Calculated properties

Na$_3$Ag$_3$Sb$_2$ (R$\bar{3}$m) | DFT-r2SCAN | volume per atom: 25.8 Å^3/atom
CdInSbS (R3m) | BEEF-vdW | volume per atom: 32.2 Å^3/atom
NiZnC$_4$N$_4$ (P4$_2$/mcm), at 6 GPa | DFT-HSE06 | calculated VBM–CBM gap: 4.93 eV
NiCu$_6$ (R$\bar{3}$m) | DFT-PBEsol | E$_f$: 0.04 eV per atom
LaIrAg (Imma) | DFT-PBEsol | E$_f$: -0.37 eV per atom
Sc$_2$Ti$_2$BiSb (I4mm) | SevenNet-0 (machine-learned potential) | E$_f$: -0.62 eV per atom
CaY3In8 (R3m) | DFT-PBEsol | density of electronic states g(E) within roughly 0.4 eV on either side of the Fermi level: 0.556 states/eV per atom
CuPtNi$_2$Al$_2$ (Amm2) | DFT-HSE06 | volume per atom: 12.6 Å^3/atom
ScHf$_3$C$_2$Te$_2$ (P$\bar{6}$m2) | rMS-RPBEl (remark: doubtful: it includes the strain energy of another functional's geometry) | E − E(P3m1 ordering): -0.598 meV per atom
UCdO4 (R-3m), +1.5% biaxial strain in the (0001) plane | DFT-r2SCAN | frequency of the lowest Γ-point optical mode (negative values denote imaginary frequencies): 91.88 cm⁻¹ | ε$_∞$ (isotropic average): 6.319 | static refractive index n(0) averaged over directions: 2.514 | signed birefringence (n$_ε$ − n$_ω$): -0.240
La2Ni4RhB4 (Fmmm) | mBEEF | density of electronic states g(E) within roughly 0.4 eV on either side of the Fermi level: 0.530 states/eV per atom
ScRh$_2$Ga$_4$ (R$\bar{3}$m) | MACE-MPA-0 (machine-learned potential) | C44: 25.39 GPa | VRH Poisson's ratio: 0.366 | v$_L$ (polycrystal): 4.475 km/s | polycrystalline transverse sound velocity: 2.058 km/s | θ$_D$ from elastic constants: 271.4 K
Pd$_3$Ni$_5$ (P4/mmm) | PET-OMat-S (machine-learned potential) (remark: without LO-TO splitting) | maximum zone-center phonon frequency (no LO-TO splitting): 258 cm⁻¹
ordered Cd$_{0.5}$Hg$_{0.5}$S (Pna2$_1$), +1.5% biaxial strain in the (001) plane | DFT-r2SCAN | harmonic mean of the directional hole effective masses: 0.228 m₀ | E$_{strained}$ − E$_{unstrained}$: 3.275 meV per atom | average of the two in-plane principal stresses (tension taken as positive): 1.356 GPa
ordered Cd$_{0.2}$Zn$_{0.8}$S$_{0.4}$Se$_{0.6}$ (Imm2), -3% biaxial strain in the (100) plane | PBEsol+D3(BJ) | average electron effective mass: 0.13 m₀
MgIrRuNiC (Pmmm) | MACE-MPA-0 (machine-learned potential) | frequency of the lowest Γ-point optical mode (negative values denote imaginary frequencies): 76.46 cm⁻¹
VFe2Ni3 (P4/mmm) | MACE-MPA-0 (machine-learned potential) | volume per atom: 11.6 Å^3/atom
AgSbSe2 (P4mm) | TM | density of electronic states g(E) within roughly 0.4 eV on either side of the Fermi level: 0.263 states/eV per atom
ordered Zn$_{0.5}$Cd$_{0.5}$Te (P$\bar{4}$m2) | MACE-MPA-0 (machine-learned potential) | volume per atom: 33.1 Å^3/atom
Ca2BiTaO6 (C2/m) | PBE0@PBE | calculated E$_g$^dir: 4.444 eV
V$_6$RhGa (Pm$\bar{3}$) | DFT-PBEsol | E$_f$: -0.29 eV per atom
BaPbTeO$_6$ (P312) | DFT-PBEsol | bulk modulus B$_0$: 82 GPa
AgCr4MnSe8 (F-43m), -1.6% biaxial strain in the (001) plane | PBEsol+DMFT | maximum long-time d-shell magnetic moment in the paramagnetic phase: 4.218 μ_B | largest equal-time local magnetic moment of any d shell: 4.297 μ_B
ordered Rb$_{1.5}$K$_{0.5}$ZnPb (Pm) | DFT-PBEsol | θ$_D$ from elastic constants: 116.2 K